[HSE06] SrGa4O7 (space group C2/c): calculated Eg^dir = 4.36 eV
[HSE06] BaMo3O10 (space group P21/c): calculated Eg^dir = 3.81 eV, calculated band gap with SOC = 3.76 eV
[HSE06] PbCrO(BO3) (space group Pnma): calculated Eg^dir = 3.62 eV, calculated density = 6.45 g/cm3, signed distance to the hull of all other phases (positive above) = -24 meV atom⁻¹
[r2SCAN+rVV10] CaZnSbH (space group P4/nmm): calculated Eg^dir = 0.26 eV
[HSE06] Ba5Pt2O9 (space group P321): calculated Eg^dir = 3.79 eV, calculated density = 7.62 g/cm3, signed distance to the hull of all other phases (positive above) = -8 meV atom⁻¹
[HSE06] clinobarylite (BaBe2Si2O7): calculated Eg^dir = 7.98 eV
[HSE06] Sr3ZnNb2O9 (space group P-3m1): calculated Eg^dir = 4.62 eV
[HSE06] GaAl2P3 (space group Cc): calculated Eg^dir = 2.63 eV, calculated band gap with SOC = 2.26 eV
[HSE06] Kurrol's salt (NaPO3) (space group P21/c): calculated Eg^dir = 7.06 eV
[HSE06] Al2VTe4 (space group P-3m1): calculated Eg^dir = 1.28 eV
[r2SCAN+U] BiNiO(AsO4) (space group P-1): calculated Eg^dir = 3.62 eV
[HSE06] KZnAs (space group P63/mmc): calculated Eg^dir = 1.16 eV
[HSE06] LiAlSnS4 (space group I-4): calculated Eg^dir = 3.71 eV
[HSE06] TiSn4O10 (space group P-1): calculated Eg^dir = 3.70 eV
[HSE06] half-Heusler ZrPdGe: calculated Eg^dir = 1.70 eV
[r2SCAN+rVV10] CsAuTe (space group Pmma): calculated Eg^dir = 1.39 eV